First-principles data

PBEsol run on TaNbRe in I4mm, (112) surface finished: surface energy γ = 3.30 J m⁻²